First-principles data

r2SCAN run on Sr2Ag3Zn4Al in P-4m2 (remark: metallic, and in good metals electrons carry most of the heat) finished: Pugh's ratio B/G = 3.71, compressional wave velocity = 3.60 km/s, S-wave velocity VS = 1.60 km/s, Debye-averaged speed of sound = 1.81 km/s, characteristic Debye temperature Θ = 194 K, κph,min = 0.49 W m-1 K-1
r2SCAN+rVV10 run on C24H32Lu2O22 in P-1 finished: effective mass of electrons at an angle of 26° to [1−10] = 19 m_e, me* at 16° from the ab-plane normal = 26 m_e
r2SCAN run on Ca2SnBiN in P4/mmm finished: maximum ρλ over the transport axes = 28.2 ×10⁻¹⁶ Ω m²
r2SCAN+U+rVV10 run on Rb3Ag2VBr9 in P-3m1 finished: E_form = -1.21 eV atom⁻¹
r2SCAN+SOC run on SrCaCu2H6 in C2/c finished: spin splitting ΔEVB = 0.00 meV, valence-band spin-splitting strength αv = 0.00 eV Å, spin splitting ΔCB = 0.00 meV, coefficient α of the linear-in-k spin splitting in the conduction band = 0.00 eV Å
r2SCAN run on Mg2In6Sn in P-1 finished: C44 = 13.7 GPa, C55 = 17.5 GPa, C66 = 10.0 GPa, C14 = 0.2 GPa, C15 = 0.1 GPa, C16 = -4.4 GPa
r2SCAN shifted to the HSE06 gap run on monoclinic double perovskite Sr2HoSbO6 finished: refractive index extrapolated to infinite wavelength = 1.87, ion-clamped dielectric constant = 3.50, n at 589 nm = 1.90, double refraction at long wavelengths = 0.009, birefringence (λ = 589 nm) = 0.010, Abbe number = 49
r2SCAN+rVV10 run on CsPbPuI6 in P312 finished: magnetisation μ0M = 0.13 T